First-principles data

DFT (PBE) run on trigonal In2GaAsSb2 in P3m1 finished: E_f = -0.15 eV per atom
DFT (r2SCAN) run on tetragonal KLaZr2O6 in P4/mmm finished: E_f = -3.54 eV per atom
DFT (r2SCAN) run on ZnSiN2 in R-3m (remark: doubtful: it includes the strain energy of another functional's geometry) finished: E_f = -0.44 eV per atom
PET-MAD-S 1.6 (machine-learned potential) run on monoclinic AlGa3N4 in Pm finished: E_f = -0.92 eV per atom
MACE-MPA-0 (machine-learned potential) run on tetragonal MgLaScO4 in I4mm finished: E_f = -3.11 eV per atom
SCAN run on WC-type tantalum monocarbide in P-6m2 finished: E_f = -0.20 eV per atom [measured: TaC (fcc metal sublattice, Fm-3m): formation enthalpy -140 kJ/mol (298 K)]
DFT (LDA) run on orthorhombic GeSiO4 in C2221 finished: E_f = -2.44 eV per atom
PBE+D4 run on hexagonal CaIn2AsP in P63mc finished: E_f = -0.57 eV per atom
DFT (PBE) run on In2Sb2S3Te3 in Cm (remark: doubtful: it includes the strain energy of another functional's geometry) finished: E_f = -0.25 eV per atom
DFT (r2SCAN) run on orthorhombic Al4NSb3 in Cmmm finished: E_f = 0.42 eV per atom
DFT (r2SCAN) run on rhombohedral Ag2TaNbO6 in R3 (remark: doubtful: it includes the strain energy of another functional's geometry) finished: E_f = -2.12 eV per atom
revTPSS run on AuCu7O4 in C2/m (remark: doubtful: it includes the strain energy of another functional's geometry) finished: E_f = -0.17 eV per atom
PET-OMat-S+D3(BJ) (machine-learned potential) run on orthorhombic YGa2InN4 in Pmm2 finished: E_f = -0.47 eV per atom
PET-OMat-S (machine-learned potential) run on Ta5Al2C3 in R-3m finished: E_f = -0.58 eV per atom
PET-MAD-S 1.6 (machine-learned potential) run on Cd5Mg3S7Se in R3m finished: E_f = -1.12 eV per atom
DFT (r2SCAN) run on rhombohedral ScSbO3 in R3m finished: E_f = -2.62 eV per atom